Simulation summary

Calculations on Zr2ZnO [Cmcm] with DFT-PBEsol yield an average DOS within approximately ±0.4 eV of the Fermi level of 0.527 states/eV per atom, a shear modulus (VRH average) of 74.09 GPa, a Young's modulus (Voigt–Reuss–Hill average) of 191.2 GPa, a Poisson's ratio (Voigt–Reuss–Hill average) of 0.291, a longitudinal sound speed in the polycrystalline material of 5.867 km/s and a transverse elastic wave velocity in the polycrystal of 3.187 km/s.